First-principles data

1. a-InGaZnO₄ (low density, 5.53 g/cc), O atom (neighbours Ga at 1.83 Å (which has 4 O), Zn at 1.88 Å (4 O), Zn at 1.92 Å (3 O); 2.6 Å from the defect) at interstitial H (charge 0; as H on metal; nearest metals Zn at 1.7 Å, Zn at 1.8 Å, Ga at 3.1 Å, Zn at 3.4 Å and Ga at 3.6 Å): HSE06 on r2SCAN geometries (remark: a learned potential made the glass; the structure isn't a minimum in HSE06; this form is never the stable one in HSE06) isotropic ¹⁷O hyperfine coupling -23.1 MHz, principal ¹⁷O hyperfine value (smallest in size) -8.6 MHz, principal ¹⁷O hyperfine value (middle in size) -8.8 MHz, principal ¹⁷O hyperfine value (largest in size) -51.8 MHz
2. gaseous TaCl3Br2⁻, doublet, anion of: dibromotrichlorotantalum: ωB97X-D3(BJ) Hirshfeld charge on the Ta atom 0.38 e, least positive Hirshfeld charge on one Cl atom -0.33 e, most positive Hirshfeld charge on one Cl atom -0.22 e, least positive Hirshfeld charge on one Br atom -0.35 e, most positive Hirshfeld charge on one Br atom -0.26 e, Hirshfeld spin population on the Ta atom 0.78
3. gas-phase reaction InH2(tBu) → InH3 + Me2C=CH2: transition-state theory on CCSD(T)//PBE0-D3(BJ) (remark: not checked against measurements) log10 of the high-pressure rate constant in s⁻¹ (200 °C) -4.5, log10 of the high-pressure rate constant in s⁻¹ (300 °C) -1.5, log10 of the high-pressure rate constant in s⁻¹ (400 °C) 0.7
4. amorphous gallium zinc oxide with an atomic Ga:Zn ratio of 5:1, O atom (bonded to 3 Ga; 3.48 Å from the defect) at an O vacancy (charge +2; the missing O was bonded to 1 Ga and 2 Zn; nearest metals Ga at 2.3 Å, Zn at 2.9 Å, Ga at 2.9 Å, Zn at 2.9 Å and Ga at 3.3 Å): DFT (r2SCAN) (remark: not checked against measurements; a learned potential made the glass; without the cell's charged background, about 0.2 eV higher per unit of positive charge; with the core hole its sign may differ) initial-state O 1s binding-energy shift (relative to its element's mean in the defect-free film) 0.06 eV, initial-state O 1s binding-energy shift (relative to the same atom without the defect) -0.02 eV
5. the reaction CH2OH* → CH2* + OH* on Si-terminated IrSi(011) (axes b < a < c): harmonic transition-state theory on RPBE//rev-vdW-DF2 log10 of the forward rate constant in s⁻¹ (200 °C) 12.4, log10 of the forward rate constant in s⁻¹ (300 °C) 12.5, log10 of the forward rate constant in s⁻¹ (400 °C) 12.6, log10 of the backward rate constant in s⁻¹ (300 °C, per site at unit coverages) -0.7
6. gas-phase reaction ZnH(NMe2) → Zn + HNMe2: ωB97M-V//PBE0-D3(BJ) (remark: not checked against measurements; spin-contaminated) activation enthalpy at 298 K (one step) 252.5 kJ/mol, Gibbs energy of activation at 298 K and 1 bar (one step) 251 kJ/mol, Gibbs energy of activation at 500 K and 1 bar (one step) 250 kJ/mol, Gibbs energy of activation at 700 K and 1 bar (one step) 250 kJ/mol
7. [ScCl(H₂O)₇]²⁺ = [ScCl(OH)(H₂O)₄]⁺ + 2 H₂O + H⁺ (aqueous): DLPNO-CCSD(T)/CBS//B3LYP-D4 plus ωB97M-V/SMD solvation with no outer waters and a literature proton hydration energy (remark: the same calculation in ωB97M-V/SMD missed its lab check; the method's mean absolute error on like measurements is 4.4 log units) pKa at 25 °C -3.5
8. a free-standing (010) film of 6 cation layers cut from monoclinic (P21/c) Hf0.5Zr0.5O2, Hf and Zr in alternate planes, in-plane lattice relaxed, with areas as cut, bare: one-shot HSE06 on r2SCAN+rVV10 orbitals and geometries (remark: not checked against measurements) surface energy (mean of both faces) 1.30 J/m², energy relative to the bulk monoclinic (P21/c) phase 360.7 meV per cation